the SrTcO₃(110) surface in C2/m, No. 12 (d_slab = 10.4 Å) was studied in HISS, where its VBM depth below vacuum equals 4.81 eV.

the Cd₂ZnSeTe₂(010) surface in Cmc2₁, No. 36 (d_slab = 7.6 Å) was studied in WC, where its VBM depth below vacuum equals 5.53 eV.

Within OFR2, the (110) surface of Rb3O4F in I4/mmm (11.4 Å film) is found to have a DOS within ~0.2 eV of EF of 1.480 states/eV per atom.

Within HSE06, a neutral Pt vacancy in BaPt2As2 in I4/mmm (25-atom cell, from the pure elements) (remark: doubtful: it includes the strain energy of another functional's geometry) is found to have a formation enthalpy of 1.15 eV.

the Ti₂VSn(110) surface in P4/mmm, No. 123 (d_slab = 9.3 Å) was studied in HSE06, where its WF equals 4.60 eV.

Sn substituting for Ge in Zr3GeO8 in I-42m (1 in 4) was studied in HSE06, where its calculated widest gap in the density of states around EF equals 5.694 eV and its calculated energy separation between the highest filled and lowest empty states equals 5.694 eV.

V_K× in K₂Na₃AuO₄ in C2/m, No. 12 (30-atom simulation cell) was studied in PBEsol (remark: doubtful: the moment doesn't fit the electron count, so bands are partly filled on this k-mesh), where its net spin magnetization integrated over the cell equals 0.830 Bohr magnetons and its maximum spin magnetic moment on a single atom equals 0.085 Bohr magnetons.

the Ba₂SrGa(110) surface in P4/mmm, No. 123 (d_slab = 14.5 Å) was studied in HSE06 (remark: doubtful: it includes the strain energy of another functional's geometry), where its surface energy σ equals 0.38 J/m2.

Within SevenNet-0 (machine-learned potential), Co substituting for Ni (site 1 of 4) in MgSc3Ni8 in Cm (1 in 24) is found to have a substitutional energy of 0.37 eV.

Within PBEsol+DMFT, LiMnSb in P4/nmm, No. 129 is found to have a largest long-lived d-shell local moment in the paramagnetic state of 4.732 Bohr magnetons and a maximum instantaneous local moment of a d shell of 4.761 Bohr magnetons.

The (10-10) surface of Pd2AuTe6 in P-31m (12.3 Å film) was studied in PET-OMAD-S (machine-learned potential), where its surface energy σ equals 0.74 J/m2.

When undoped AgInO2 (α, delafossite, R-3m) is measured, the band gap is 1.9 eV. Zr_In in delafossite AgInO₂ (1 of 7 replaced) was studied in TASK, where its calculated widest gap in the density of states around EF equals 1.562 eV and its calculated energy separation between the highest filled and lowest empty states equals 0.000 eV.

A two-dimensional (2D) nanosheet of WMo₂S₅Te was studied in HISS (remark: doubtful), where its electron affinity equals 3.58 eV.

Within HSE06, Cd_Nb in Nb₂C in P-3m1, No. 164 (1 of 18 replaced) is found to have a substitutional energy of 3.22 eV.

Within r2SCAN, the Ti₂InN(11-20) surface in R3m, No. 160 (d_slab = 4.6 Å) is found to have a mean nearest-neighbour distance of 2.192 Å, a film thickness measured between the outermost atomic centers of 3.260 Å and a min. internuclear distance of 1.909 Å.

Within r2SCAN, Rh_Ni× in LaNiRhSn₂ in P4/nmm, No. 129 (30-atom simulation cell) is found to have a mean radial shift ⟨Δr⟩ of the defect's first neighbours (negative if inward) of 0.061 Å and a largest displacement of a host atom of 0.086 Å.

Within TM, S_N (next to 3 Hf and 3 Sc) in Sc₄Hf₃TaN₈ in R-3m, No. 166 (1 of 16 replaced) (remark: doubtful: it includes the strain energy of another functional's geometry) is found to have a substitutional energy of 2.60 eV.

A neutral Fe-on-Ga antisite in MnRuFeGa in R3m (32-atom cell) was studied in PBEsol (remark: doubtful), where its mean radial shift ⟨Δr⟩ of the defect's first neighbours (negative if inward) equals -0.026 Å and its largest displacement of a host atom equals 0.059 Å.

Within LDA, Rh₄Cu₅ in I4/mmm, No. 139 is found to have a spectral reflectance at 589 nm of 69.75 %, an index of refraction at 589 nm of 2.763, a 589 nm extinction coefficient of 4.730, an index of refraction at 193 nm of 1.080 and a 193 nm extinction coefficient of 1.809.

ordered Mo₂As₂.₅P₀.₅ in Cm, No. 8 was studied in PET-OMat-S (machine-learned potential), where its K0 equals 123 GPa.

Pt substituting for Mn in B2 NiMn in Pm-3m (1 in 16) was studied in PBEsol, where its DOS within ~0.4 eV of EF equals 0.780 states/eV per atom, its spin polarization ratio near the Fermi energy equals -25.66 %, its net spin magnetization integrated over the cell equals 65.38 Bohr magnetons and its maximum spin magnetic moment on a single atom equals 3.473 Bohr magnetons.

Within r2SCAN, Ni_Zn× in Ni₂ZnAl₂ in P4/mbm, No. 127 (30-atom simulation cell) is found to have a mean radial shift ⟨Δr⟩ of the defect's first neighbours (negative if inward) of -0.064 Å and a largest displacement of a host atom of 0.132 Å.

VCo4Al5 in P4/mmm was studied in r²SCAN+rVV10, where its DOS within ~0.2 eV of EF equals 0.410 states/eV per atom.

Within r2SCAN, Cl_Se (next to 1 Mg and 3 Zn) in Mg₃Cd₂ZnSe₆ in P3m1, No. 156 (1 of 24 replaced) is found to have a lattice parameter a of 4.250 Å, a cell parameter along the c axis of 20.60 Å, an average distance from the dopant site to its 4 nearest neighbors of 2.715 Å and a change in average atomic volume of 1.109 %.